Formula; System; Functional; Remark; Arrhenius Ea of the reaction from the adsorbed state at 250 °C [eV]; log10(k/s⁻¹) from the adsorbed state at 250 °C; Decadic logarithm of the reverse reaction rate constant, k in s⁻¹, at 250 °C; log10 of the reactive sticking coefficient at 250 °C
amorphous HfO2 with 6.7 OH per nm²; "reaction [C3H7O]* + Hf(NMe2)4 → NMe2* + [C3H7O]Hf(NMe2)3 (Hf(NMe2)4 = tetrakis(dimethylamido)hafnium) at a full inhibitor layer of isopropanol (bound by iPrOH + OH* → C3H7O* + H2O; 5.0 per nm²), 1.19 nm² cell, gas at 10 Pa"; transition-state theory on optB88-vdW//r2SCAN+rVV10; "not checked against measurements; from a constrained structure, not a true saddle; one patch of a glass that a learned potential made; the top may be a constrained point on the way into the layer; with estimated vibrations"; 2.67; -18.2; -5.2; -28.8